Computed values

Ta4W18SbP (P4mm); DFT (PBEsol); cell volume per atom 16.1 Å³/atom
Cr₃Al₄Cd₂Te₁₂ (C2/m), scheme: MBD-FI, parts: layers; HSE06+TS (on r²SCAN+rVV10's structures); HSE06+TS exfoliation energy 17.1 meV/Å²